First-principles data

compound & case & theory & remark & aa component of the electronic dielectric tensor & high-frequency relative permittivity ε$_{∞}$ in the b direction & c-axis electronic dielectric constant \\
\hline
Sc-doped SrZrO$_{3}$ perovskite with 1 Sc on Zr sites and 1 interstitial hydrogen per 8 f.u. & minimum-energy configuration among those sampled, fully optimized, P1 symmetry, a ≤ b ≤ c in pseudocubic notation & PBEsol on r²SCAN+rVV10 geometries & this method missed its lab check & 4.62 & 4.62 & 4.53 \\
rutile TiO$_{2}$ codoped with 1 Sc_Ti and 1 Sb_Ti per 16 f.u. & lowest arrangement found, stress-free, space group Fmmm, the ideal rutile cell's axes a ≤ b & DFT-LDA & the same calculation in PBEsol on the r2SCAN+rVV10 structure missed its lab check & 6.90 & 6.90 & 8.16 \\
Ruddlesden-Popper Sr$_{4}$Ti$_{3}$O$_{10}$ with 2 La_Sr + 2 Na_Sr in a supercell of 2 formula units & lowest arrangement found, stress-free, space group Pc, the ideal Ruddlesden-Popper cell's axes a ≤ b & DFT (PBEsol) & the same calculation in PBEsol on the r2SCAN+rVV10 structure missed its lab check; the Ruddlesden-Popper cell can't hold tilts that may lower it; its symmetry isn't settled & 5.56 & 5.56 & 5.01 \\
perovskite BaZrO$_{3}$ with 1 Mg and 2 Ta both substituting for Zr per 8 formula units & lowest-energy configuration found, zero stress, space group P4/m, pseudocubic axes with a ≤ b ≤ c & DFT-LDA & the same calculation in PBEsol on the r2SCAN+rVV10 structure missed its lab check & 4.89 & 4.89 & 4.91 \\
perovskite CaTiO$_{3}$ with 1 Zn and 2 Nb both substituting for Ti per 8 formula units & minimum-energy configuration among those sampled, fully optimized, P1 symmetry, a ≤ b ≤ c in pseudocubic notation & DFT (PBEsol) & the same calculation in PBEsol on the r2SCAN+rVV10 structure missed its lab check & 5.77 & 5.79 & 5.69 \\
perovskite SrZrO3 with 1 La for Sr and 1 Li for Sr in 8 formula units & lowest arrangement found, stress-free, space group Pm, pseudocubic axes a ≤ b ≤ c & PBEsol on r²SCAN+rVV10 geometries & this method missed its lab check & 4.71 & 4.67 & 4.68 \\
perovskite BaTiO$_{3}$ with 1 Ba replaced by Sr and 1 Ti by Hf in a supercell of 8 formula units & unstressed R3m structure, one quasi-random configuration, a ≤ b ≤ c in pseudocubic notation & PBEsol on r²SCAN+rVV10 geometries & this method missed its lab check & 5.71 & 5.71 & 5.71 \\
perovskite SrTiO$_{3}$ with 6 Sr replaced by Ba and 6 Ti by Zr in a supercell of 8 formula units & one fully relaxed SQS supercell, Cm symmetry, a$_{pc}$ ≤ b$_{pc}$ ≤ c$_{pc}$ & DFT (PBEsol) & the same calculation in PBEsol on the r2SCAN+rVV10 structure missed its lab check & 5.16 & 5.16 & 4.98 \\
anatase TiO2 with 1 In for Ti and 1 F for O in 16 formula units & lowest arrangement found, stress-free, space group Pmm2, the ideal anatase cell's axes a ≤ b & DFT-LDA & the same calculation in PBEsol on the r2SCAN+rVV10 structure missed its lab check & 6.35 & 6.61 & 6.01 \\
BaTiO$_{3}$ (perovskite, 8 f.u.) with W-for-Ti substitution (×1) and Ba vacancy (×1) & lowest-energy configuration found, zero stress, space group R3m, pseudocubic axes with a ≤ b ≤ c & DFT (PBEsol) & the same calculation in PBEsol on the r2SCAN+rVV10 structure missed its lab check & 6.03 & 6.03 & 6.03 \\
Ruddlesden-Popper Sr5Zr4O13 & stress-free, space group Cmc21, the ideal Ruddlesden-Popper cell's axes a ≤ b & DFT-LDA & the same calculation in PBEsol on the r2SCAN+rVV10 structure missed its lab check & 4.51 & 4.51 & 4.46 \\
perovskite-type BaZrO$_{3}$ in which germanium replaces 1 of the zirconium atoms in 8 formula units & space group C2/m, zero stress, pseudocubic axes with a ≤ b ≤ c & DFT-LDA & the same calculation in PBEsol on the r2SCAN+rVV10 structure missed its lab check; its symmetry isn't settled & 4.91 & 4.93 & 4.93 \\
BaTiO$_{3}$/CaTiO$_{3}$ superlattice (perovskite structure, (111) orientation) & 1/1 period, free-standing, rhombohedral R3, a$_{pc}$ ≤ b$_{pc}$ ≤ c$_{pc}$ & DFT-LDA & the same calculation in PBEsol on the r2SCAN+rVV10 structure missed its lab check & 6.03 & 6.03 & 6.03 \\
perovskite PbTiO3 & (110) film at -2% biaxial strain, space group Pm, pseudocubic axes a ≤ b & DFT-LDA & the same calculation in PBEsol on the r2SCAN+rVV10 structure missed its lab check; one mode may be slightly unstable & 7.66 & 7.55 & 7.86 \\
perovskite CaTiO$_{3}$ with 1 In and 1 Ta both substituting for Ti per 8 formula units & minimum-energy configuration among those sampled, fully optimized, P1 symmetry, a ≤ b ≤ c in pseudocubic notation & DFT-LDA & the same calculation in PBEsol on the r2SCAN+rVV10 structure missed its lab check & 5.72 & 5.72 & 5.70 \\
rutile TiO$_{2}$ supercell (16 formula units) with 1 Y and 1 V substituting for Ti atoms & lowest-energy configuration in the search, zero-stress geometry, symmetry Cm, a ≤ b along the parent rutile axes & DFT (PBEsol) & the same calculation in PBEsol on the r2SCAN+rVV10 structure missed its lab check; the rutile cell can't hold a distortion that may lower it; its symmetry isn't settled & 6.89 & 6.89 & 8.21 \\